formula	case	functional	remark	result
a free-standing (100) film of 8 cation layers cut from rock salt (Fm-3m) ZnO	2×2 cell, with 2 H2O taken up on each face per 36 Å² cell	r2SCAN+rVV10	this method missed its lab check	surface energy σ (mean of both faces, relative to the crystal and free H2O at 0 K) 0.4 J/m^2; reaction energy per H2O taken up by the bare film (negative if exothermic) -0.793 eV
a free-standing (011) film of 12 cation layers cut from antipolar orthorhombic (Pbca) Hf0.5Zr0.5O2	indexed on a 10.0 × 5.2 × 5.1 Å cell, Hf and Zr in alternate planes, bare	LDA on r2SCAN+rVV10 geometries	not checked against measurements	surface energy σ (mean of both faces) 2.0 J/m^2; excess energy over the monoclinic bulk crystal (space group P21/c) 402.3 meV per cation; polymorph energy of the bulk from which the slab was cut, measured from the monoclinic (P21/c) bulk 26.8 meV per cation; absolute difference in E_vac between the top and bottom surfaces 0.11 eV
8-cation-layer unsupported (100) slab of anatase TiO2 (space group I41/amd)	3 added O per 72 Å² on each face, bound as peroxide, 2×1 supercell	PBEsol on r2SCAN+rVV10 geometries	not checked against measurements	surface energy σ (mean of both faces, relative to the crystal and free O2 at 0 K) 1.1 J/m^2; energy change on O2 uptake by the bare film to form peroxide, per oxygen atom added (negative if favored) 0.546 eV; absolute difference in E_vac between the top and bottom surfaces 0.00 eV
unsupported monoclinic θ-Al2O3(-201) film (C2/m, 4 cation layers)	indexed with a = 11.8 Å, b = 2.9 Å, c = 5.6 Å, no adsorbates	one-shot HSE06 on r2SCAN+rVV10 orbitals and geometries	not checked against measurements	surface energy σ (mean of both faces) 1.3 J/m^2